Simulation summary

- bare Mo(110), reaction [C2H3O]* + Ru(EtCp)2 → EtCp* + [C2H3O]Ru(EtCp)* (Ru(EtCp)2 = bis(ethylcyclopentadienyl)ruthenium) at a full inhibitor layer of acetic acid (bound by AcOH → C2H3O* + O* + ½ H2; 3.9 per nm²), 1.54 nm² cell: rev-vdW-DF2//r²SCAN+rVV10 (remark: not checked against measurements; an unconfirmed saddle; its electronic state is in doubt) ETS relative to the separated reactants 2.38 eV, surface reaction barrier starting from the adsorbed state 3.26 eV
- a-HfO₂ with an OH site density of 6.7 sites/nm², reaction [C6H5S]* + HfCl4 → Cl* + [C6H5S]HfCl3 at a full inhibitor layer of benzenethiol (bound by PhSH + OH* → C6H5S* + H2O; 4.2 per nm²), cell footprint 1.19 nm²: optB88-vdW//r²SCAN+rVV10 (remark: not checked against measurements; one patch of a glass that a learned potential made; other bonds change too) ETS relative to the separated reactants 0.08 eV, surface reaction barrier starting from the adsorbed state 0.63 eV, energy of the separated products relative to the separated reactants 0.31 eV
- a-Al₂O₃ with an OH site density of 7.2 sites/nm², reaction O-H* + Mo(PhEt)2 → O-Mo(PhEt)(PhEt·H)* (Mo(PhEt)2 = bis(ethylbenzene)molybdenum) at a full inhibitor layer of acetylacetone (enol) (bound by Hacac + OH* → C5H7O2* + H2O; 3.6 per nm²), less one molecule per cell,, cell footprint 1.11 nm²: optB88-vdW//r²SCAN+rVV10 (remark: not checked against measurements; a lower path may exist; an unconfirmed saddle; one patch of a glass that a learned potential made; the slab has a lower form) ETS relative to the separated reactants 2.04 eV, transition-state destabilization by the inhibitor (positive if raised), inhibited minus uninhibited surface at their respective best sites 2.01 eV
- TiN(100) (clean surface), reaction MoOCl4 → MoOCl3* + Cl* at a full inhibitor layer of acetylacetone (enol) (bound by Hacac → C5H7O2* + ½ H2; 3.4 per nm²), cell footprint 1.78 nm²: optB88-vdW//r²SCAN+rVV10 (remark: not checked against measurements; its electronic state is in doubt) ETS relative to the separated reactants -0.83 eV, transition-state destabilization by the inhibitor (positive if raised), inhibited minus uninhibited surface at their respective best sites 3.93 eV
- bare copper(111), reaction HfCp(NMe2)3 → C11H22HfN3* + H* (by C-H scission; HfCp(NMe2)3 = (cyclopentadienyl)tris(dimethylamido)hafnium) at a full inhibitor layer of ethanol (bound by EtOH → C2H5O* + ½ H2; 4.7 per nm²), less one molecule per cell,, cell footprint 1.48 nm²: rev-vdW-DF2//r²SCAN+rVV10 (remark: not checked against measurements; the inhibitors move aside, over an unknown barrier) ETS relative to the separated reactants 0.63 eV, surface reaction barrier starting from the adsorbed state 1.33 eV, transition-state destabilization by the inhibitor (positive if raised), inhibited minus uninhibited surface at their respective best sites 0.97 eV, energy of the adsorbed products relative to the separated reactants 0.44 eV
- amorphous SiO2 with 4.1 OH per nm², reaction O-H* + Ru(cymene)(chd) → O-Ru(chd)(cymene·H)* (Ru(cymene)(chd) = (1,3-cyclohexadiene)(p-cymene)ruthenium), 1.45 nm² cell: optB88-vdW//r²SCAN+rVV10 (remark: r2SCAN+rVV10 missed its lab check on barriers; a lower path may exist; one patch of a glass that a learned potential made; the reference surface relaxed to a lower form; the slab has a lower form) ETS relative to the separated reactants -0.07 eV
- bare ruthenium(0001), reaction HfCp(NMe2)3 → C11H22HfN3* + H* (by C-H scission; HfCp(NMe2)3 = (cyclopentadienyl)tris(dimethylamido)hafnium) at a full inhibitor layer of hexafluoroacetylacetone (enol) (bound by Hhfac → C5HO2F6* + ½ H2; 2.5 per nm²), less one molecule per cell,, cell footprint 1.57 nm²: rev-vdW-DF2//r²SCAN+rVV10 (remark: not checked against measurements) ETS relative to the separated reactants -1.23 eV, surface reaction barrier starting from the adsorbed state 0.89 eV, transition-state destabilization by the inhibitor (positive if raised), inhibited minus uninhibited surface at their respective best sites 1.10 eV
- Cu₂O(100) model of the Cu native oxide, with 5.6 bridging OH sites per nm², reaction O-H* + HfCl4 → O-HfCl3* + HCl at a full inhibitor layer of 3-hexyne (bound by hexyne + H* → C6H11*; 2.8 per nm²), less one molecule per cell,, cell footprint 1.43 nm²: r²SCAN+rVV10 (remark: not checked against measurements; an unconfirmed saddle; other bonds change too) ETS relative to the separated reactants -1.21 eV, surface reaction barrier starting from the adsorbed state 0.22 eV, transition-state destabilization by the inhibitor (positive if raised), inhibited minus uninhibited surface at their respective best sites -0.28 eV
- a-Si₃N₄ with an areal density of 4.3 per nm² for NH₂ and 4.3 per nm² for NH, reaction N-H* + WCl5 → N-WCl4* + HCl, cell footprint 1.16 nm²: HSE06-D3(BJ)//r²SCAN+rVV10 (remark: r2SCAN+rVV10 missed its lab check on barriers; its edge-sharing tetrahedra may be unusually reactive; one patch of a glass that a learned potential made; other bonds change too; the slab has a lower form) ETS relative to the separated reactants -1.77 eV
- bare tungsten(110), reaction Hf(NMe2)4 → C8H23HfN4* + H* (by C-H scission; Hf(NMe2)4 = tetrakis(dimethylamido)hafnium) at a full inhibitor layer of hexamethyldisilazane (bound by SiMe3(NHSiMe3) → Si2C6H18N* + ½ H2; 2.0 per nm²), cell footprint 1.48 nm²: rev-vdW-DF2//r²SCAN+rVV10 (remark: not checked against measurements; an unconfirmed saddle; the inhibitors move aside, over an unknown barrier) ETS relative to the separated reactants 0.85 eV, surface reaction barrier starting from the adsorbed state 1.41 eV, transition-state destabilization by the inhibitor (positive if raised), inhibited minus uninhibited surface at their respective best sites 3.89 eV